Simulation summary

*HCOOH → *HCOO + *H on CO*-precovered Mo(321), 9.0 CO* nm⁻², 1.11 nm² cell
functional: rev-vdW-DF2
remark: this method missed its lab check on clean surfaces' barriers; the surface itself rearranges; the layer has a lower arrangement that the search missed; the search may have missed a lower arrangement of the layer
reaction barrier measured from the adsorbed reactant: 0.78 eV

β-Si3N4(0001) surface with 6.0 NH2/nm² and 6.0 NH/nm², reaction N-H* + AlBr3 → N-AlBr2* + HBr (first ligand exchange), 1.50 nm² cell
functional: transition-state theory on rev-vdW-DF2//r2SCAN+rVV10
remark: r2SCAN+rVV10 missed its lab check on barriers; a higher saddle may lie on the way; the products lie above the transition state; the saddle may be that of another motion
log10 of the first-order rate constant in s⁻¹ for barrier crossing from the adsorbed state at 100 °C: -3.3
log10 of the first-order rate constant in s⁻¹ for barrier crossing from the adsorbed state at 200 °C: 0.3
log10 of the first-order rate constant in s⁻¹ for barrier crossing from the adsorbed state at 300 °C: 2.6
log10 of the first-order rate constant in s⁻¹ for barrier crossing from the adsorbed state at 400 °C: 4.3

baddeleyite (ZrO2), Se on the O site, on the O site with 3 Zr neighbours at a mean 2.09 Å, net spin 1 μB at charge +1 and 0 μB at charge 0
functional: HSE06
remark: it has rearranged away from the named sites; one charge is never the lowest (negative U); the host also self-traps holes; such energies were too low in their lab check
classical (Franck-Condon) emission energy for radiative hole capture at charge 0: 1.02 eV
vertical valence-band-to-defect transition energy, initial charge +1: 3.26 eV

H adatom on Ir(211) with a preadsorbed methylcyclopentadienyl coverage of 1.6 nm⁻², 1.82 nm² cell
functional: RPBE//rev-vdW-DF2
remark: the same calculation in rev-vdW-DF2 missed its lab check on clean surfaces; the clean surface's cell may differ in width
weakening of adsorption relative to the clean surface (positive if weaker): 0.01 eV